Task: estimate the DFT (PBE) result for ZrCrCSi (R3m, rhombohedral) (at a pressure of 6 GPa).
Answer: computed band gap 0.00 eV

Task: estimate the r2SCAN meta-GGA result for Mg4SnSiO8 (P3m1, trigonal).
Answer: formation energy -2.68 eV/atom

Task: estimate the DFT (PBEsol) result for CdZn9 (Amm2) (-0.75% biaxial strain in the (001) plane) (remark: doubtful).
Answer: energy relative to the unstrained cell 0.749 meV/atom

Q: What does PBE+D3(BJ) give for In5GaSbBi5 (Pmm2, orthorhombic)?
A: The lattice constant a is 4.874 Å, the lattice constant b is 4.876 Å, the lattice constant c is 14.39 Å, the density is 8.791 g/cm³ and the mean distance to the nearest neighbour is 3.085 Å.